Calculated properties

According to HSE03, an arsenic substitutional on silicon (site 3 of 4) in SnGe₅Si₂ [P3m1] (6.25% As) has an average DOS within approximately ±0.4 eV of the Fermi level of 0.103 states/eV per atom.